When Li5HF4 in R-3m, no. 166 ((0001)-plane biaxial strain: +4.5%) is calculated with LDA, the electron band mass is 0.76 m_e.
When C2H6Cd in P21/c, no. 14 (sheared by +6.75% between the [010] and [100] axes) is calculated with HSE06+D3, the electron band mass is 0.92 m_e.
We ran LAK on Na2InGaTe4 in Amm2, no. 38 and found that its electron band mass is 0.17 m_e.
When AgFeBr2I2 in C2 is calculated with r2SCAN+rVV10, the electron band mass is 4.97 m_e.
When naphthalene in P21/c, no. 14 is calculated with TASK (remark: doubtful), the electron band mass is 4.42 m_e.
When ZnAl4Sb4S in R3m is calculated with HSE, the electron band mass is 0.19 m_e.
We ran LDA on ZnAg2C2O6 in P-3, no. 147 and found that its electron band mass is 0.64 m_e.
We ran r²SCAN on hexagonal strontium nickelate in P63/mmc, no. 194 (pressurized to 6 GPa) and found that its electron band mass is 1.27 m_e.